DFT results

We ran r²SCAN on the 24 Ga atoms in low-density non-crystalline InGaZnO$_{4}$ (mass density 5.53 g/cm³) (sample 2, generated by quenching, no defect introduced) (remark: not checked against measurements; a learned potential made the glass) and found that its site-averaged Ga 1s binding energy shift ΔE$_{B}$ neglecting final-state effects for the 18 atoms with a first coordination shell of 4 O, relative to the overall Ga average is 0.07 eV and its site-averaged Ga 1s binding energy shift ΔE$_{B}$ neglecting final-state effects for the 6 atoms with a first coordination shell of 5 O, relative to the overall Ga average is -0.21 eV.
When the reaction C2H6* → 2 CH3* on Mo(110) is calculated with RPBE//rev-vdW-DF2 (remark: only an estimate, as no saddle converged), the E$_{a}$,app (from the gas-phase reactant) is 1.96 eV.
We ran r2SCAN on r2SCAN+rVV10 geometries on reacted CF2 (turned into CHF2 (with H from the slab, on C)) on α-cristobalite SiO2(101) with 2.4 OSiMe3 and 2.4 OH per nm² (coverage 0.61 per nm²) (remark: one of several forms of this termination; other products may be lower) and found that its adsorption-induced vacuum level shift ΔE$_{vac}$ (relative to the surface without adsorbate) is -0.17 eV.
We ran r2SCAN+rVV10 on RuO4 adsorbed on Si(111), with one CH3 on each top Si atom (coverage 0.87 per nm², intact) (remark: not checked against measurements; the gap nearly closes, so it's sensitive to the cell and method; at best metastable, as a reacted form is lower in r2SCAN+rVV10) and found that its ΔE$_{ads}$ (negative means binding) is -0.58 eV.
When the reaction Ru(tmm)(CO)3 → Ru(tmm)(CO)2* + CO (Ru(tmm)(CO)3 = tricarbonyl(trimethylenemethane)ruthenium) at a full inhibitor layer of hexafluoroacetylacetone (enol) (bound by Hhfac + NH2* → C5HO2F6* + NH3; 1.7 per nm²) on amorphous Si3N4 with 4.3 NH2 and 4.3 NH per nm² (1.16 nm² cell) is calculated with optB88-vdW//r2SCAN+rVV10 (remark: not checked against measurements; its edge-sharing tetrahedra may be unusually reactive; one patch of a glass that a learned potential made; the slab has a lower form), the reaction energy with the products still adsorbed, referenced to the separated reactants is 1.47 eV and the overall energy change of reaction from isolated reactants to isolated products is 1.15 eV.
We ran harmonic transition-state theory on RPBE//rev-vdW-DF2 on the elementary step C$_{2}$H$_{2}$* + * → CHC* + H* on Cu(111) and found that its decadic logarithm of the forward rate coefficient in s⁻¹ at 200 °C is -3.3, its decadic logarithm of the forward rate coefficient in s⁻¹ at 300 °C is -0.3, its decadic logarithm of the forward rate coefficient in s⁻¹ at 400 °C is 1.8, its log10(k$_{rev}$/s⁻¹) at 300 °C, per site at unit coverages is 4.4 and its log10 γ at 300 °C, γ = reaction probability per gas-surface collision is -10.8.
We ran HSE06 on r2SCAN+rVV10 geometries on a free-standing HfO$_{2}$ slab (parent phase: polar orthorhombic Pca21, orientation: (101), cation layers: 8) (biaxially strained by +1.5%, bare surfaces, polar axis [001]) (remark: not checked against measurements) and found that its E$_{bulk}$(parent crystal, same strain) − E$_{bulk}$(monoclinic P21/c, unstrained) is 88.0 meV per cation.
We ran ωB97M-V/SMD//B3LYP-D4 with no outer waters on the aqueous conversion of [Mn(C5H7O2)(H2O)4]⁺ (octahedral, sextet, ligand bound by 2 carbonyl O) to [Mn(C5H7O2)(H2O)3]⁺ (trigonal bipyramidal, sextet, ligand bound by 2 carbonyl O) (balanced by liquid water; ligand, in any protonation state: acetylacetonate) (remark: not checked against measurements) and found that its standard Gibbs energy difference (products − reactants) at 25 °C is 11.9 kJ/mol.